{"formula": "tetragonal Ca₂MnRh₄P₃", "sg": "P4̄m2", "xc": "r2SCAN with spin–orbit coupling", "orbital magnetic moment of manganese with spins along c [μ_B]": 0.021, "mL(Mn) with spins along the a direction [μ_B]": 0.016}
{"formula": "orthorhombic W₂FeB₂", "sg": "Immm", "xc": "r2SCAN with spin–orbit coupling", "tungsten orbital moment m_orb for the [0 −0.06 1] spin direction [μ_B]": -0.007, "iron orbital moment m_orb for the [0 −0.06 1] spin direction [μ_B]": 0.101}
{"formula": "orthorhombic NbCoNi₂", "sg": "Amm2", "xc": "r2SCAN with spin–orbit coupling", "Co orbital moment for magnetization along the b axis [μ_B]": 0.039, "mL(Co) with spins along the a direction [μ_B]": 0.039}
{"formula": "CsCaMnBr5", "sg": "C2/c", "xc": "r2SCAN with spin–orbit coupling", "manganese orbital moment m_orb for the [1 0 0.07] spin direction [μ_B]": 0.014, "Mn orbital moment for magnetization along the b axis [μ_B]": 0.013}
{"formula": "monoclinic InVF₃", "sg": "C2/m", "xc": "r2SCAN with spin–orbit coupling", "vanadium orbital moment m_orb for the [0.37 0 1] spin direction [μ_B]": -0.025}
{"formula": "tetragonal Li₂MnI₄", "sg": "I4̄2m", "xc": "r2SCAN with spin–orbit coupling", "orbital magnetic moment of manganese with spins along c [μ_B]": 0.034, "orbital magnetic moment of iodine with spins along c [μ_B]": 0.004, "mL(Mn) with spins along the a direction [μ_B]": 0.027, "mL(I) with spins along the a direction [μ_B]": 0.004}
{"formula": "tetragonal CaCo₂GeP", "sg": "I4mm", "xc": "r2SCAN with spin–orbit coupling", "orbital moment μL of Co with magnetisation parallel to [1 1̄ 0] [μ_B]": 0.030, "orbital moment μL of Co with magnetisation parallel to [110] [μ_B]": 0.021}
{"formula": "monoclinic MgTi₂S₄", "sg": "C2/m", "xc": "r2SCAN with spin–orbit coupling", "titanium orbital moment m_orb for the [−0.02 0 1] spin direction [μ_B]": -0.017}
{"formula": "cubic TaFeIrZn", "sg": "F4̄3m", "xc": "r2SCAN with spin–orbit coupling", "orbital magnetic moment of iron with spins along c [μ_B]": 0.098, "orbital magnetic moment of iridium with spins along c [μ_B]": 0.044, "mL(Ir) with spins along the a direction [μ_B]": 0.026}
{"formula": "cubic ZrCoRuSn", "sg": "F4̄3m", "xc": "r2SCAN with spin–orbit coupling", "orbital magnetic moment of ruthenium with spins along c [μ_B]": 0.012, "mL(Ru) with spins along the a direction [μ_B]": 0.009}
{"formula": "tetragonal V₃Cr₂Mn", "sg": "P4/mmm", "xc": "r2SCAN with spin–orbit coupling", "orbital magnetic moment of chromium with spins along c [μ_B]": -0.007, "orbital magnetic moment of manganese with spins along c [μ_B]": 0.011, "mL(Cr) with spins along the a direction [μ_B]": -0.007, "mL(Mn) with spins along the a direction [μ_B]": 0.011}
{"formula": "trigonal PdPt₃Cu₂", "sg": "P3̄m1", "xc": "r2SCAN with spin–orbit coupling", "orbital magnetic moment of palladium with spins along c [μ_B]": 0.037, "mL(Pd) with spins along the a direction [μ_B]": 0.008}
{"formula": "tetragonal Nb₅MnRu₁₀B₄", "sg": "P4/m", "xc": "r2SCAN with spin–orbit coupling", "orbital magnetic moment of manganese with spins along c [μ_B]": 0.021, "mL(Mn) with spins along the a direction [μ_B]": 0.021}
{"formula": "orthorhombic CoRhAs", "sg": "Pnma", "xc": "r2SCAN with spin–orbit coupling", "orbital magnetic moment of cobalt with spins along c [μ_B]": 0.026}
{"formula": "orthorhombic Ni₂IrPt₃", "sg": "Cmmm", "xc": "r2SCAN with spin–orbit coupling", "Ir orbital moment for magnetization along the b axis [μ_B]": 0.007}
{"formula": "tetragonal CoNi₂Pt", "sg": "I4̄m2", "xc": "r2SCAN with spin–orbit coupling", "orbital magnetic moment of platinum with spins along c [μ_B]": 0.112}
{"formula": "orthorhombic TaFeNiIr", "sg": "Pmmm", "xc": "r2SCAN with spin–orbit coupling", "orbital magnetic moment of nickel with spins along c [μ_B]": -0.014}
{"formula": "orthorhombic ScFe₅Al₇", "sg": "Imm2", "xc": "r2SCAN with spin–orbit coupling", "orbital magnetic moment of scandium with spins along c [μ_B]": -0.007, "mL(Sc) with spins along the a direction [μ_B]": -0.014}
{"formula": "monoclinic Ba₂MnCrO₆", "sg": "C2/m", "xc": "r2SCAN with spin–orbit coupling", "Mn orbital moment for magnetization along the b axis [μ_B]": -0.008, "Cr orbital moment for magnetization along the b axis [μ_B]": -0.030, "manganese orbital moment m_orb for the [−0.78 0 1] spin direction [μ_B]": -0.011, "chromium orbital moment m_orb for the [−0.78 0 1] spin direction [μ_B]": -0.022}
{"formula": "rhombohedral BaRhIrCu", "sg": "R3m", "xc": "r2SCAN with spin–orbit coupling", "orbital magnetic moment of barium with spins along c [μ_B]": 0.000, "orbital magnetic moment of rhodium with spins along c [μ_B]": 0.046, "orbital magnetic moment of iridium with spins along c [μ_B]": 0.079, "mL(Ba) with spins along the a direction [μ_B]": -0.003}
{"formula": "rhombohedral Cu₂TcI₆", "sg": "R3̄", "xc": "r2SCAN with spin–orbit coupling", "technetium orbital moment m_orb for the [0.28 0.02 1] spin direction [μ_B]": 0.087, "iodine orbital moment m_orb for the [0.28 0.02 1] spin direction [μ_B]": 0.001, "technetium orbital moment m_orb for the [1 0.77 −0.02] spin direction [μ_B]": 0.126, "iodine orbital moment m_orb for the [1 0.77 −0.02] spin direction [μ_B]": -0.003}
{"formula": "tetragonal CoRhIrPt", "sg": "P4mm", "xc": "r2SCAN with spin–orbit coupling", "orbital magnetic moment of rhodium with spins along c [μ_B]": 0.025, "orbital magnetic moment of iridium with spins along c [μ_B]": 0.015, "orbital magnetic moment of platinum with spins along c [μ_B]": 0.068, "mL(Co) with spins along the a direction [μ_B]": 0.088, "mL(Rh) with spins along the a direction [μ_B]": 0.010}
{"formula": "LaCo2Zn", "sg": "R3m", "xc": "r2SCAN with spin–orbit coupling", "orbital magnetic moment of lanthanum with spins along c [μ_B]": -0.003, "orbital magnetic moment of zinc with spins along c [μ_B]": -0.003, "mL(La) with spins along the a direction [μ_B]": -0.014, "mL(Zn) with spins along the a direction [μ_B]": 0.000}
{"formula": "tetragonal CrNi₆Ga", "sg": "P4/mmm", "xc": "r2SCAN with spin–orbit coupling", "orbital magnetic moment of chromium with spins along c [μ_B]": -0.002, "mL(Cr) with spins along the a direction [μ_B]": 0.002}